First-principles data

[DFT-r2SCAN] YPS in No. 62, at 300 K: cubic forces at classical thermal displacements percent of harmonic = 17, four phonon percent of heat carrying phonons scattering = 5, tunnelling percent of conductivity = 3